Relaxed structures from a DFT study of Re on W's site at the 1/2⟨111⟩ edge dislocation in W (Im-3m)

They can include metastable forms and reference structures, such as a clean host or a free molecule. Learned potentials proposed many of the starting structures, and made any amorphous part.

The defect in the dipole's cell (ReW608), relaxed in PBEsol with the first 427 atoms held:
609
Lattice="39.8148 0 0 0.4843 31.2347 -2.5757 0 0 7.7272" pbc="T T T"
W 0.711 15.689 -1.291
W 3.355 15.82 -1.294
W 16.659 15.759 -1.286
W 6.01 15.929 -1.294
W 14.012 15.882 -1.284
W 8.679 15.984 -1.291
W 11.351 15.967 -1.287
W 0.592 20.234 -1.29
W 3.272 20.339 -1.292
W 16.762 20.297 -1.286
W 5.967 20.417 -1.292
W 11.377 20.444 -1.288
W 14.076 20.389 -1.286
W 8.672 20.455 -1.29
W 0.388 24.712 -1.285
W 3.152 24.807 -1.289
W 16.925 24.777 -1.291
W 5.909 24.88 -1.291
W 8.663 24.918 -1.29
W 11.415 24.911 -1.289
W 14.168 24.861 -1.289
W 37.164 28.962 -1.287
W 40.011 29.091 -1.287
W 3.028 29.21 -1.289
W 17.08 29.177 -1.29
W 5.849 29.31 -1.29
W 14.257 29.289 -1.29
W 8.653 29.368 -1.291
W 11.45 29.361 -1.29
W 5.374 9.097 -0.057
W 7.901 9.272 -0.063
W 0.574 0.068 -0.001
W 17.627 0.074 -0.002
W 3.426 0.197 -0.001
W 14.772 0.211 -0.003
W 6.273 0.311 -0.003
W 11.928 0.324 0
W 9.102 0.365 -0.002
W 26.237 4.12 -0.001
W 29.012 4.095 0
W 31.789 4.123 0.001
W 23.455 4.192 0
W 34.573 4.195 0
W 20.657 4.295 0.002
W 37.372 4.295 -0.003
W 0.37 4.408 -0.006
W 17.84 4.415 0.005
W 3.21 4.536 -0.01
W 14.991 4.553 0.006
W 6.105 4.687 -0.01
W 12.079 4.715 -0.001
W 9.093 4.819 0
W 23.569 8.638 -0.002
W 26.292 8.576 -0.002
W 29.019 8.553 -0.001
W 31.748 8.574 0.001
W 34.474 8.634 0.002
W 20.855 8.729 0.001
W 37.193 8.722 -0.002
W 18.154 8.838 0.008
W 39.901 8.827 -0.008
W 2.76 8.949 -0.023
W 15.489 8.968 0.026
W 10.375 9.293 0.041
W 37.052 13.234 0.002
W 21.007 13.252 -0.003
W 18.364 13.384 -0.001
W 39.701 13.363 0
W 2.523 13.502 -0.004
W 15.731 13.528 0.002
W 5.157 13.643 -0.005
W 7.801 13.742 -0.004
W 13.098 13.666 0.002
W 10.452 13.753 0
W 39.592 17.923 -0.003
W 2.43 18.047 -0.005
W 5.097 18.148 -0.005
W 15.82 18.071 0.002
W 7.779 18.21 -0.003
W 10.468 18.217 0
W 13.151 18.166 0.002
W 39.41 22.452 0.003
W 2.308 22.552 -0.002
W 5.031 22.632 -0.004
W 15.933 22.578 -0.001
W 7.758 22.681 -0.003
W 10.486 22.687 -0.001
W 13.212 22.651 0
W 39.164 26.873 0.003
W 2.158 26.983 0
W 16.072 27.02 -0.002
W 4.952 27.076 -0.002
W 7.733 27.134 -0.003
W 10.508 27.145 -0.002
W 13.285 27.104 -0.001
W 21.919 31.124 0
W 36.119 31.087 -0.002
W 38.972 31.217 -0.001
W 12.895 9.13 0.063
W 7.845 6.914 1.249
W 25.276 1.925 1.288
W 28.078 1.872 1.288
W 30.875 1.887 1.288
W 22.458 2.027 1.288
W 33.685 1.962 1.288
W 36.509 2.071 1.286
W 19.623 2.152 1.289
W 39.346 2.193 1.285
W 2.385 2.325 1.284
W 16.77 2.29 1.288
W 13.895 2.44 1.286
W 5.261 2.468 1.286
W 8.141 2.579 1.282
W 11.014 2.568 1.288
W 28.098 6.325 1.287
W 30.85 6.332 1.288
W 22.591 6.436 1.289
W 25.346 6.362 1.287
W 33.605 6.383 1.288
W 19.829 6.534 1.292
W 36.365 6.465 1.286
W 17.058 6.646 1.3
W 39.13 6.564 1.281
W 2.091 6.674 1.271
W 4.908 6.789 1.259
W 14.248 6.765 1.31
W 11.331 6.902 1.325
W 25.418 10.831 1.284
W 28.12 10.79 1.286
W 30.826 10.796 1.288
W 33.528 10.847 1.29
W 22.728 10.913 1.284
W 36.219 10.936 1.29
W 20.054 11.022 1.287
W 38.894 11.047 1.287
W 17.401 11.149 1.293
W 1.731 11.175 1.279
W 4.355 11.326 1.27
W 14.775 11.3 1.302
W 6.958 11.479 1.267
W 9.565 11.543 1.288
W 12.173 11.461 1.306
W 38.766 15.598 1.287
W 1.592 15.734 1.284
W 17.539 15.714 1.289
W 14.896 15.844 1.292
W 4.239 15.86 1.281
W 12.24 15.945 1.29
W 6.899 15.955 1.283
W 9.57 15.986 1.287
W 1.483 20.271 1.284
W 4.169 20.369 1.283
W 6.868 20.435 1.285
W 12.278 20.431 1.289
W 14.973 20.361 1.29
W 9.574 20.457 1.287
W 1.309 24.746 1.289
W 4.072 24.835 1.286
W 15.086 24.836 1.286
W 6.828 24.898 1.285
W 9.58 24.921 1.286
W 12.332 24.899 1.287
W 38.115 29.006 1.289
W 1.141 29.131 1.288
W 18.025 29.135 1.285
W 3.97 29.246 1.286
W 6.786 29.336 1.285
W 12.383 29.343 1.285
W 15.196 29.255 1.286
W 9.586 29.374 1.285
W 3.644 8.994 2.544
W 6.228 9.16 2.504
W 8.746 9.3 2.54
W 18.579 0.028 2.575
W 1.525 0.112 2.575
W 4.377 0.238 2.574
W 15.724 0.166 2.573
W 7.218 0.338 2.571
W 12.874 0.291 2.574
W 10.042 0.362 2.574
W 27.163 4.106 2.575
W 29.937 4.099 2.576
W 32.716 4.143 2.576
W 24.384 4.164 2.575
W 35.505 4.226 2.575
W 21.591 4.258 2.577
W 38.308 4.331 2.572
W 1.313 4.449 2.568
W 18.781 4.373 2.579
W 15.946 4.505 2.583
W 4.167 4.583 2.566
W 7.089 4.737 2.574
W 13.058 4.661 2.581
W 10.076 4.81 2.566
W 24.476 8.614 2.573
W 27.2 8.563 2.574
W 29.928 8.555 2.576
W 32.656 8.59 2.577
W 21.758 8.696 2.575
W 35.381 8.661 2.577
W 19.052 8.8 2.581
W 38.098 8.755 2.572
W 0.982 8.865 2.564
W 16.375 8.921 2.593
W 13.754 9.07 2.625
W 11.222 9.255 2.642
W 35.28 13.158 2.579
W 19.244 13.339 2.574
W 37.936 13.276 2.577
W 0.766 13.408 2.574
W 16.608 13.479 2.577
W 3.401 13.55 2.571
W 13.976 13.623 2.578
W 6.037 13.683 2.571
W 11.336 13.732 2.577
W 8.685 13.758 2.573
W 0.66 17.966 2.572
W 16.705 18.033 2.577
W 3.317 18.084 2.57
W 14.043 18.138 2.578
W 5.99 18.174 2.571
W 8.675 18.219 2.573
W 11.364 18.205 2.576
W 0.498 22.487 2.577
W 16.838 22.548 2.574
W 3.215 22.581 2.572
W 14.12 22.63 2.576
W 5.939 22.653 2.572
W 8.667 22.688 2.573
W 11.395 22.68 2.575
W 40.102 26.911 2.577
W 3.09 27.016 2.574
W 17.005 26.986 2.572
W 5.88 27.1 2.573
W 8.658 27.144 2.573
W 11.433 27.137 2.574
W 14.212 27.08 2.574
W 37.07 31.13 2.574
W 20.015 31.216 2.575
W 3.022 6.712 3.841
W 5.87 6.835 3.829
W 5.223 11.382 3.842
W 7.826 11.514 3.846
W 26.212 1.9 3.864
W 29.01 1.869 3.864
W 31.81 1.906 3.864
W 23.399 1.989 3.863
W 34.625 1.996 3.863
W 20.57 2.109 3.864
W 37.454 2.111 3.861
W 0.48 2.236 3.86
W 17.724 2.243 3.864
W 3.342 2.372 3.86
W 14.856 2.39 3.862
W 6.223 2.512 3.862
W 11.973 2.532 3.86
W 9.099 2.584 3.859
W 26.263 6.345 3.862
W 29.015 6.322 3.863
W 31.768 6.345 3.864
W 23.51 6.408 3.863
W 34.524 6.407 3.863
W 20.75 6.499 3.866
W 37.286 6.497 3.86
W 0.238 6.599 3.854
W 17.984 6.607 3.872
W 15.193 6.724 3.884
W 8.96 6.919 3.85
W 12.319 6.864 3.899
W 26.318 10.813 3.861
W 29.022 10.786 3.862
W 31.728 10.808 3.864
W 23.624 10.882 3.859
W 34.427 10.874 3.866
W 20.943 10.983 3.861
W 37.113 10.971 3.865
W 18.283 11.105 3.866
W 39.78 11.088 3.86
W 2.609 11.222 3.852
W 15.648 11.246 3.874
W 13.041 11.413 3.883
W 10.437 11.53 3.874
W 39.646 15.643 3.862
W 18.419 15.668 3.863
W 2.473 15.778 3.858
W 15.778 15.802 3.867
W 5.124 15.897 3.857
W 13.127 15.916 3.867
W 7.788 15.974 3.86
W 10.46 15.981 3.864
W 39.518 20.195 3.863
W 2.377 20.306 3.859
W 15.868 20.331 3.865
W 5.068 20.395 3.859
W 7.77 20.447 3.861
W 13.178 20.412 3.865
W 10.476 20.453 3.863
W 39.28 24.678 3.868
W 2.231 24.778 3.863
W 16.005 24.808 3.861
W 4.99 24.859 3.861
W 7.746 24.911 3.861
W 10.498 24.919 3.862
W 13.25 24.882 3.862
W 39.063 29.049 3.864
W 18.971 29.092 3.86
W 2.086 29.171 3.863
W 16.137 29.217 3.861
W 4.91 29.28 3.861
W 13.319 29.319 3.861
W 7.72 29.356 3.861
W 10.518 29.371 3.861
W 16.676 0.12 5.149
W 5.325 0.277 5.149
W 13.822 0.253 5.149
W 8.161 0.356 5.148
W 36.438 4.259 5.149
W 39.246 4.369 5.146
W 2.259 4.491 5.142
W 5.133 4.634 5.141
W 11.078 4.768 5.137
W 25.384 8.593 5.149
W 39.001 8.79 5.146
W 1.873 8.905 5.135
W 4.513 9.043 5.108
W 7.064 9.223 5.073
W 20.125 13.295 5.148
W 1.645 13.455 5.149
W 4.278 13.598 5.146
W 6.918 13.717 5.147
W 38.711 17.879 5.149
W 1.544 18.008 5.147
W 4.206 18.118 5.146
W 6.884 18.195 5.147
W 4.122 22.608 5.147
W 6.848 22.669 5.148
W 17.939 26.949 5.147
W 6.806 27.119 5.148
W 9.583 27.148 5.149
W 15.141 27.052 5.149
W 39.438 0.025 5.15
W 2.475 0.155 5.151
W 10.984 0.347 5.151
W 25.311 4.14 5.151
W 28.088 4.098 5.151
W 30.863 4.108 5.152
W 22.524 4.224 5.152
W 33.644 4.167 5.151
W 19.72 4.334 5.154
W 16.896 4.459 5.158
W 14.028 4.606 5.156
W 8.095 4.783 5.159
W 28.11 8.556 5.15
W 30.838 8.562 5.152
W 33.565 8.611 5.153
W 22.663 8.666 5.15
W 36.287 8.69 5.151
W 19.952 8.763 5.154
W 17.263 8.878 5.163
W 14.616 9.017 5.187
W 12.057 9.2 5.225
W 9.556 9.3 5.156
W 36.167 13.195 5.154
W 38.819 13.319 5.152
W 17.486 13.431 5.151
W 14.854 13.577 5.154
W 12.218 13.703 5.154
W 9.568 13.762 5.15
W 17.589 17.992 5.153
W 14.932 18.106 5.154
W 9.572 18.221 5.15
W 12.259 18.189 5.153
W 1.403 22.52 5.151
W 15.027 22.606 5.151
W 9.577 22.69 5.15
W 12.304 22.668 5.151
W 38.225 26.834 5.155
W 1.223 26.947 5.152
W 4.022 27.047 5.15
W 12.358 27.123 5.15
W 35.168 31.045 5.15
W 20.968 31.17 5.151
W 38.021 31.173 5.15
W 27.145 1.883 6.44
W 29.943 1.875 6.44
W 32.746 1.932 6.439
W 24.338 1.955 6.439
W 35.567 2.032 6.438
W 21.515 2.067 6.44
W 18.675 2.197 6.44
W 38.399 2.151 6.436
W 1.431 2.28 6.436
W 15.814 2.339 6.439
W 4.301 2.42 6.437
W 12.933 2.49 6.436
W 7.182 2.55 6.436
W 10.057 2.582 6.439
W 27.181 6.332 6.438
W 29.933 6.325 6.439
W 24.428 6.383 6.439
W 32.686 6.362 6.44
W 35.444 6.435 6.438
W 21.671 6.467 6.441
W 38.208 6.53 6.435
W 1.163 6.636 6.426
W 18.907 6.569 6.446
W 3.961 6.749 6.413
W 6.849 6.882 6.393
W 27.219 10.799 6.437
W 29.924 10.788 6.439
W 32.629 10.825 6.441
W 21.835 10.947 6.436
W 24.52 10.855 6.435
W 35.324 10.903 6.442
W 38.005 11.008 6.439
W 0.849 11.131 6.433
W 19.167 11.063 6.44
W 16.523 11.196 6.447
W 3.483 11.273 6.424
W 6.089 11.435 6.417
W 8.694 11.537 6.429
W 37.886 15.553 6.44
W 16.128 6.685 6.456
W 13.293 6.811 6.466
W 10.273 6.922 6.451
W 13.906 11.357 6.457
W 11.304 11.501 6.455
W 27.29 19.747 -1.308
W 29.898 19.709 -1.279
W 32.499 19.817 -1.268
W 24.686 19.885 -1.31
W 22.071 20.047 -1.298
W 35.108 19.974 -1.275
W 37.745 20.112 -1.284
W 19.428 20.181 -1.29
W 28.379 24.296 -1.303
W 25.309 24.425 -1.317
W 34.639 24.493 -1.264
W 22.47 24.559 -1.306
W 37.433 24.605 -1.277
W 19.69 24.675 -1.297
W 25.668 28.748 -1.287
W 28.542 28.656 -1.289
W 31.415 28.694 -1.288
W 34.297 28.825 -1.287
W 22.785 28.902 -1.289
W 19.922 29.047 -1.291
W 31.758 24.365 -1.246
W 26.529 22.038 -0.081
W 29.025 13.023 -0.001
W 31.712 13.049 0.002
W 23.664 13.138 -0.005
W 26.338 13.054 -0.004
W 34.39 13.126 0.003
W 26.375 17.534 -0.002
W 29.024 17.485 -0.003
W 31.676 17.531 0.002
W 34.315 17.649 0.003
W 23.74 17.666 -0.005
W 21.109 17.812 -0.002
W 36.95 17.789 0.001
W 18.471 17.949 0.001
W 29.021 21.938 0.006
W 23.975 22.224 -0.04
W 34.075 22.203 0.04
W 36.72 22.337 0.014
W 21.331 22.366 -0.014
W 18.645 22.481 -0.005
W 27.532 26.46 0.012
W 30.512 26.461 -0.01
W 24.575 26.632 -0.005
W 33.469 26.613 0.008
W 21.704 26.784 -0.008
W 36.339 26.751 0.008
W 18.877 26.91 -0.005
W 27.612 30.893 -0.001
W 30.434 30.886 0.002
W 24.775 30.987 0
W 33.27 30.967 0
W 31.517 22.027 0.077
W 25.469 15.327 1.282
W 28.136 15.26 1.286
W 30.807 15.273 1.289
W 33.472 15.348 1.292
W 22.818 15.441 1.283
W 36.122 15.466 1.291
W 20.177 15.576 1.285
W 28.155 19.711 1.277
W 30.762 19.736 1.307
W 25.553 19.827 1.263
W 33.366 19.867 1.309
W 22.946 19.995 1.274
W 35.984 20.022 1.298
W 20.312 20.139 1.283
W 38.629 20.154 1.289
W 17.653 20.261 1.289
W 29.694 24.312 1.304
W 26.288 24.369 1.252
W 32.736 24.412 1.318
W 23.408 24.518 1.267
W 35.576 24.53 1.308
W 20.614 24.637 1.277
W 38.358 24.642 1.296
W 17.846 24.745 1.283
W 26.628 28.704 1.288
W 29.499 28.653 1.292
W 32.376 28.733 1.287
W 23.745 28.849 1.288
W 35.256 28.872 1.289
W 20.873 29 1.286
W 27.365 21.975 2.514
W 24.839 22.169 2.524
W 27.232 13.038 2.572
W 29.921 13.024 2.576
W 24.554 13.105 2.571
W 32.606 13.07 2.578
W 21.891 13.211 2.572
W 27.26 17.511 2.573
W 29.912 17.485 2.575
W 24.619 17.619 2.573
W 32.557 17.565 2.579
W 35.193 17.695 2.579
W 21.987 17.764 2.573
W 37.829 17.835 2.575
W 19.352 17.905 2.576
W 29.835 21.945 2.629
W 32.354 22.092 2.645
W 22.22 22.322 2.555
W 34.947 22.25 2.604
W 19.544 22.444 2.569
W 37.611 22.376 2.586
W 28.528 26.419 2.582
W 31.518 26.511 2.576
W 25.55 26.571 2.572
W 22.654 26.737 2.568
W 34.433 26.662 2.584
W 37.284 26.793 2.582
W 19.816 26.871 2.57
W 25.723 30.949 2.575
W 28.554 30.878 2.576
W 31.377 30.904 2.578
W 34.219 31.005 2.575
W 22.873 31.076 2.576
W 26.419 19.779 3.843
W 23.818 19.944 3.848
W 27.283 24.313 3.839
W 24.353 24.476 3.84
W 21.54 24.599 3.849
W 26.356 15.297 3.859
W 29.026 15.257 3.863
W 31.698 15.29 3.866
W 23.7 15.399 3.857
W 34.356 15.385 3.868
W 21.057 15.53 3.86
W 37.004 15.51 3.865
W 29.024 19.699 3.862
W 31.63 19.772 3.887
W 34.235 19.922 3.88
W 21.193 20.094 3.856
W 36.863 20.068 3.87
W 18.542 20.222 3.863
W 30.78 24.337 3.899
W 33.694 24.456 3.89
W 36.506 24.568 3.879
W 18.768 24.711 3.857
W 27.586 28.669 3.862
W 30.456 28.663 3.868
W 24.707 28.797 3.864
W 33.337 28.778 3.864
W 36.212 28.919 3.865
W 21.828 28.952 3.862
W 28.128 13.027 5.15
W 25.445 13.077 5.147
W 22.776 13.172 5.147
W 28.142 17.491 5.15
W 25.499 17.578 5.149
W 22.864 17.714 5.147
Re 28.202 21.915 5.122
W 25.701 22.112 5.085
W 23.104 22.276 5.122
W 20.442 22.406 5.141
W 17.742 22.516 5.149
W 29.511 26.416 5.149
W 23.612 26.687 5.144
W 20.758 26.828 5.145
W 26.669 30.917 5.15
W 30.817 13.034 5.153
W 33.499 13.095 5.154
W 30.793 17.505 5.152
W 33.436 17.604 5.154
W 36.071 17.742 5.153
W 20.232 17.859 5.151
W 30.662 21.989 5.219
W 33.206 22.153 5.205
W 35.829 22.295 5.172
W 38.509 22.414 5.158
W 26.533 26.511 5.154
W 32.499 26.562 5.161
W 35.389 26.708 5.16
W 29.493 30.876 5.152
W 32.322 30.932 5.153
W 23.825 31.031 5.152
W 27.246 15.275 6.436
W 29.917 15.26 6.44
W 32.585 15.317 6.443
W 24.582 15.359 6.433
W 35.24 15.424 6.443
W 21.937 15.485 6.435
W 19.298 15.621 6.438
